TaWNi6 (P-6m2) | GGA-PBEsol | average volume per atom: 11.7 Å3/atom
Pb₄MnAs₃O₁₃ (R3m) | PBE+U | average volume per atom: 12.9 Å3/atom